shandite-type Co3InSnS2 was studied in r2SCAN, where its colour CIELAB (L*) equals 70, its colour CIELAB (a*) equals 1, its colour CIELAB (b*) equals 0.00 and its colour CIELAB (C*) equals 1. orthorhombic Nb3Rh4Pd (space group Pmma) was studied in r2SCAN, where its colour CIELAB (L*) equals 82, its colour CIELAB (a*) equals 1, its colour CIELAB (b*) equals 0.00 and its colour CIELAB (C*) equals 1. Within r2SCAN, Ce2Ni2In (space group P4/mbm) is found to have a colour CIELAB (L*) of 78, a colour CIELAB (a*) of 1, a colour CIELAB (b*) of 1 and a colour CIELAB (C*) of 1. Within r2SCAN, orthorhombic CrNi2B4 (space group Immm) is found to have a colour CIELAB (L*) of 77, a colour CIELAB (a*) of 1, a colour CIELAB (b*) of 4 and a colour CIELAB (C*) of 4.